DFT results

rhombohedral potassium bismuth oxide (KBiO3) [R-3] by r2SCAN -> net magnetization 0.0 μ_B/atom
tetragonal BaCeO2(O2) [P4_2/mmc] by r2SCAN -> bulk modulus 121 GPa
LaCu7In6O14 [R-3] by HSE06 -> net magnetization 0.0 μ_B/atom
rhombohedral CaLaPTe [R3m] by HSE06+D3 -> formation energy per atom -1.8 eV atom⁻¹
rock salt ScSb(100) slab [Fm-3m] by the study of adsorption in HSE06+D4 (starting from r2SCAN's structures) -> E_ads(O) from HSE06+D4 -0.46 eV
trigonal W4Sb3As3Te2Se6 [P3] by r2SCAN+rVV10 -> net magnetization 0.0 μ_B/atom
tetragonal barium iodide (BaI2) [P4_2/mnm] by derived from HSE06, and from the study of self-trapping (r2SCAN, with the carrier's self-interaction removed), with any spin-orbit correction -> calculated energy gap, corrected for any spin-orbit coupling, minus the depth of the self-trapped hole (STH) state measured from the VBM 2.46 eV
tetragonal silver tin selenide (AgSn4Se5) [I4/m] by r2SCAN+rVV10 -> net magnetization 0.0 μ_B/atom
monoclinic calcium zirconium oxide (Ca2Zr3O8) [C2/m], (100) surface by r2SCAN -> surface energy 0.8 J/m^2
cubic cadmium scandium sulfide (CdSc2S4) [Fd-3m] by r2SCAN+rVV10 -> density 3.55 g/cc, energy above the convex hull of competing phases -22 meV atom⁻¹, cohesive energy per atom 4.98 eV atom⁻¹
orthorhombic vanadium tungsten sulfide (V5W4S) [Cmcm] by r2SCAN -> formation energy per atom -0.3 eV atom⁻¹
orthorhombic K4Tl2PbHg8CdS16 [F222] by r2SCAN -> net magnetization 0.0 μ_B/atom